| formula | space group | system | theory | remark | result |
|---|---|---|---|---|---|
| amorphous In-Ga-Zn oxide (In:Ga:Zn = 1:3:6) | - | O atom (bonded to 1 In, 2 Ga and 1 Zn; 3.18 Å from the defect) at two interstitial H from a split H2 (charge 0; as one H on metal and a hydroxyl; the metals nearest to either H are Zn at 1.7 Å, Zn at 1.8 Å, Ga at 2.3 Å, Zn at 2.5 Å and In at 2.7 Å) | DFT (r2SCAN) | not checked against measurements; a learned potential made the glass; with the core hole its sign may differ | O 1s binding energy shift in the initial-state approximation, relative to the O mean in the pristine film 0.45 eV; initial-state chemical shift of the O 1s XPS binding energy from the same atom's defect-free value 0.26 eV |
| zero-bias junction of FE Hf<sub>0.5</sub>Zr<sub>0.5</sub>O<sub>2</sub>(001) (Pca2_1) with Ti-terminated TiN(111) on both sides | - | 8 cation planes thick, ordered alloy, rock-salt TiN strained to fit the film, abrupt single-domain model, polarization counted from cubic fluorite, polarized from bottom to top, with one O vacancy in the outermost layer at the top interface, one per 79 Å², neutral cell, planes counted from the interface that the polarization points away from | r2SCAN+rVV10 | not checked against measurements; the film became distorted at an interface | layer-resolved defect-induced band shift vs. E<sub>F</sub> (cation layer 7) 0.30 eV; layer-resolved defect-induced band shift vs. E<sub>F</sub> (cation layer 8) 0.21 eV |
| Ga3AlP4 | P-43m | Co on Ga's site, an ordered alloy | r2SCAN with HSE06 band edges | less sure for a partly filled d or f shell; this method missed its lab check | trap level E<sub>t</sub> − E<sub>v</sub> (0/+) 0.23 eV; trap depth E<sub>c</sub> − E<sub>t</sub> (0/+) 2.06 eV; trap level E<sub>t</sub> − E<sub>v</sub> (−/0) 0.59 eV; trap depth E<sub>c</sub> − E<sub>t</sub> (−/0) 1.69 eV |
| GaAs | - | Cr<sub>Ga</sub>, neutral charge state, spin moment 3 μ<sub>B</sub>, defect density 1×10²⁰ cm⁻³ | r2SCAN + T-matrix and Boltzmann transport | this method missed its lab check; leaves out scattering by the defect's spin or reorientation; rough, as its electronic state depends on the k-points | ⟨τ<sub>ph</sub>-def⁻¹⟩ at 0.5 THz 3.3 ns⁻¹; ⟨τ<sub>ph</sub>-def⁻¹⟩ at 1 THz 530 ns⁻¹; ⟨τ<sub>ph</sub>-def⁻¹⟩ at 1.5 THz 69 ns⁻¹; ⟨τ<sub>ph</sub>-def⁻¹⟩ at 2 THz 44 ns⁻¹; ⟨τ<sub>ph</sub>-def⁻¹⟩ at 3 THz 44 ns⁻¹; ⟨τ<sub>ph</sub>-def⁻¹⟩ at 4 THz 6.6 ns⁻¹ |
| Au | Fm-3m | unsupported nanowire of diameter 2.05 nm with its axis along [110], made, 55 atoms per unit cell | DFT (r2SCAN) | - | electronic density of states at the Fermi energy, N(E<sub>F</sub>) 0.269 states/(eV atom) |
| cubic In<sub>2</sub>O<sub>3</sub> | - | Ga<sub>In</sub>-Ti<sub>In</sub> pair, charge +1, on the In site with 6 O at 2.13 to 2.23 Å, atom: Ti with 6 O at 1.86 to 2.17 Å, part of the defect | HSE06 ΔSCF on r2SCAN geometries | such values missed their lab check, which had only other elements | Ti 2p BE shift referenced to the titanium-on-indium defect with charge +1 -0.18 eV |
| clean Si(001)-2×1 | - | band of the Si-Cl stretch of Cl bonded to Si (one mode per cell) at the reacting site after the step SiH3Cl(g) → SiH2Cl* + H* (at the two atoms of one dimer (bare Si and bare Ge)), 2.4 nm² cell | rev-vdW-DF2 | the product may have lower forms | harmonic frequency 495 1/cm |
| substrate-free HfO<sub>2</sub> film 5 cation layers thick, cut parallel to the (211) plane of the antipolar Pbca crystal | - | indexing cell 10.0 Å × 5.2 Å × 5.0 Å, HF uptake of 3 per 89 Å² per side | r2SCAN+rVV10 | not checked against measurements | avg. M–OH bond length (surface OH, bound to 2 cations) 2.14 Å; ⟨q<sub>Bader</sub>⟩ of μ_2-OH at the surface -0.66 e |
| zero-bias junction of FE Hf<sub>0.5</sub>Zr<sub>0.5</sub>O<sub>2</sub>(001) (Pca2_1) with O-terminated RuO<sub>2</sub>(100) on both sides | - | 8 cation planes thick, ordered alloy, rutile RuO2 strained to fit the film, abrupt single-domain model, polarization counted from cubic fluorite, with 1 O removed for each outermost cation at its top interface | LDA on r2SCAN+rVV10 geometries | not checked against measurements; an electrode reconstructed; sensitive to spin; such voltages were far off in lab checks, mostly with the wrong sign | V<sub>bi</sub> at D = 0 (top electron barrier minus bottom) -0.38 V |
| SiHMe3 adsorbed on hydroxylated bixbyite Y2O3(111), with 3.1 bridging OH per nm² | - | coverage 0.52 × 10¹⁴ cm⁻², molecular state | r2SCAN+rVV10 | at best metastable, as a reacted form is lower in r2SCAN+rVV10 | net Bader charge of the adsorbate -0.04 e; adsorbate-induced shift of the vacuum level -0.18 eV |
| H interstitial near the amorphous HfO<sub>2</sub>/amorphous In<sub>2</sub>O<sub>3</sub> interface | - | on the a-In<sub>2</sub>O<sub>3</sub> side, 0.6 Å from interface 1, bonds: 1 O at charge +1, 2 Hf and 1 In at charge -1 | hybrid DFT (HSE06) | one site in one model; a metastable level; this method missed its lab check | E(0/-1) − E<sub>V</sub>, with E<sub>V</sub> of amorphous In<sub>2</sub>O<sub>3</sub> 1.06 eV; E<sub>C</sub> − E<sub>t</sub> (0/-1, a-In<sub>2</sub>O<sub>3</sub>) 0.98 eV; E(0/-1) − E<sub>V</sub>, with E<sub>V</sub> of amorphous HfO<sub>2</sub> 1.35 eV; E<sub>C</sub> − E<sub>t</sub> (0/-1, a-HfO<sub>2</sub>) 4.21 eV |
| Pca2₁ HfO<sub>2</sub> with Sr on 3.12% and Nb on 6.25% of the cation sites | - | no applied stress, one quasirandom Hf<sub>29</sub>Nb<sub>2</sub>SrO<sub>64</sub> supercell, single-domain homogeneous reversal by way of the T phase (P4_2/nmc) | r2SCAN+rVV10 | - | average anion displacement relative to the cations 0.575 Å; anion effective charge Z<sub>eff</sub> averaged over its displacement -1.96 e |
| amorphous In-Zn oxide (In:Zn = 5:1) | - | O atom (bonded to 4 In; 3.78 Å from the defect) at interstitial H (charge -1; as a hydroxyl; nearest metals Zn at 2.4 Å, In at 2.6 Å, In at 2.6 Å, In at 2.7 Å and In at 2.9 Å) | HSE06 on r2SCAN geometries | such values missed their lab check; a learned potential made the glass; metals trap two of the electrons, and in HSE06 such forms are almost never as stable as charge +1; includes a lasting rearrangement of the glass | ¹⁷O quadrupolar coupling constant C_Q 2.35 MHz |
| V_Si near the interface of HfO<sub>2</sub>-capped SiO<sub>2</sub> on Si(110) | - | Si region, 4.4 Å from its upper (110) boundary with SiO<sub>2</sub> (interface no. 1), 4 Si in the site's first coordination shell | TASK | one site in one model; shallow levels aren't counted; a nearby site is lower; a lower state of another sort isn't counted | ground-state charge state in the p-type limit (E<sub>F</sub> at the Si VBM) 0.00 e; stable charge state with the Fermi level at the conduction band minimum of Si -2 e |
| monoclinic ZrO<sub>2</sub> | - | Hf<sub>Zr</sub>-O<sub>i</sub> pair, charge +1, spin 1/2, about C1 symmetry, nucleus: Zr with 8 O at 2.10 to 2.30 Å, 2.19 Å from the atom with the most spin | r2SCAN on HSE06 geometries | this charge is never the stable one; the isotropic part lacks core polarization; in a test radical the isotropic part was over 25% off the all-electron value | ⁹¹Zr anisotropic hyperfine coupling constant b (A∥ = a + 2b) -0.29 MHz |
| alpha-quartz GeO2 | P3121 | F on O's site, net spin 1 μB at charge 0 and 0 μB at charge -1, in a metastable form at charge 0 | DD-r2SCAN | one charge is never the lowest (negative U); it has rearranged away from the named sites; one vibration describes it poorly; such barriers missed their lab check, and real ones can be far lower | classical electron-capture energy barrier from the crossing of the configuration-coordinate curves, initial charge 0 0.02 eV; Marcus electron-capture barrier, q = 0 0.00 eV |
| aqueous [Pb(C2H4NO2)(OH)(H2O)] | - | distorted seesaw, singlet, ligand bound by 1 amine N and 1 carboxyl O; ligand, in any protonation state: glycinate | B3LYP-D4/C-PCM with no outer waters | - | Pb-O(carboxy) bond length 2.462 Å; Pb–N(amine) bond length 2.498 Å; bond length R(Pb–OH) 2.242 Å; length of the Pb–O(aqua) bond 2.755 Å |
| α-cristobalite SiO<sub>2</sub>(101) with 2.4 trimethylsilyl-capped oxygen atoms and 2.4 OH groups per nm² | - | band of the symmetric C-H stretch of CH3 bonded to Si (3 modes per cell) at the reacting site before the step O-H* + HfCl4 → O-HfCl3* + HCl, cell covering 1.6 square nanometres | DFT (PBEsol) | one of several forms of this termination | average bond length for the stretching mode 1.103 Å |
| gaseous WCl5(thf) | - | name: pentachloro(tetrahydrofuran)tungsten | binary-encounter-Bethe (BEB) theory on Hartree-Fock orbitals with an ωB97M-V threshold | not checked against measurements; its ionization threshold is unsure | total electron ionization cross section at 70 eV 29.6 Å²; total electron ionization cross section at 100 eV 28.9 Å²; total electron ionization cross section at 200 eV 23.0 Å²; total electron ionization cross section at 500 eV 13.5 Å²; total electron ionization cross section at 1000 eV 8.17 Å² |
| gas-phase ligand exchange Al(CH3CH(CH3)O)(CH3)2 + Ga(CH3)3 → Al(CH3)3 + Ga(CH3CH(CH3)O)(CH3)2 | - | - | collision-limit rate theory on r2SCAN-D4//ωB97X-D3(BJ) | not checked against measurements; no saddle was found, and the real rate may be far lower | upper limit to log₁₀ k at 100 °C (high-pressure limit, k in cm³ molecule⁻¹ s⁻¹) -17.5; upper limit to log₁₀ k at 200 °C (high-pressure limit, k in cm³ molecule⁻¹ s⁻¹) -15.9; upper limit to log₁₀ k at 300 °C (high-pressure limit, k in cm³ molecule⁻¹ s⁻¹) -14.8; upper limit to log₁₀ k at 400 °C (high-pressure limit, k in cm³ molecule⁻¹ s⁻¹) -14.0 |
| step cyclo[C(CH<sub>3</sub>)(SiI<sub>3</sub>)CHCHCHCH]* → (C5H4CH3)* + SiI<sub>3</sub>* on Si-terminated ZrSi<sub>2</sub>(021) (axes c < a < b) | - | - | harmonic transition-state theory on RPBE//rev-vdW-DF2 | the reactant is unbound in this method, so this means little | log10 of the forward rate coefficient in s⁻¹ at 200 °C 4.3; log10 of the forward rate coefficient in s⁻¹ at 300 °C 6.1; log10 of the forward rate coefficient in s⁻¹ at 400 °C 7.3 |
| Ti<sub>2</sub>AlC | P6<sub>3</sub>/mmc | interstitial Zn diffusion | optB86b-vdW on r2SCAN geometries | not checked against measurements | migration barrier within the (001) plane 0.32 eV; upper bound on the migration barrier for three-dimensional diffusion 6.94 eV; solution energy at the highest saddle point, relative to bulk Zn 0.80 eV |
| non-crystalline Ga-Zn oxide of metal composition Ga:Zn = 1:5 | - | Zn atom (bonded to 3 O and 1 H; to 4 O without the defect; 1.86 Å from the defect) at an O vacancy holding two H (charge +2; as one H on metal and a hydroxyl; the missing O was bonded to 1 Ga and 3 Zn; nearest metals Ga at 1.8 Å, Zn at 1.9 Å, Zn at 2.5 Å, Ga at 3.2 Å and Zn at 3.2 Å) | HSE06 on r2SCAN geometries | such values missed their lab check; a learned potential made the glass | electric quadrupole interaction constant C_Q(⁶⁷Zn) -37.2 MHz |
| non-crystalline In-Ga oxide of metal composition In:Ga = 1:5 | - | In atom (neighbours O at 2.09, 2.14, 2.20, 2.26, 2.31 and 2.33 Å; H at 2.17 Å; nearest metal Ga at 2.92 Å; 2.17 Å from the defect) at an O vacancy with one H 3.3 Å away (charge 0; as H on metal; the missing O was bonded to 3 Ga; the metals nearest to the vacant site are Ga at 1.4 Å, Ga at 1.8 Å, Ga at 2.2 Å, Ga at 3.2 Å and Ga at 3.6 Å) | HSE06 on r2SCAN geometries | a learned potential made the glass; this form is never the stable one in HSE06 | s-orbital spin population in the atom's PAW sphere 0.003 electrons; atomic p spin population (PAW sphere) 0.002 electrons; spin-up minus spin-down d occupation in the atom's PAW sphere 0.001 electrons |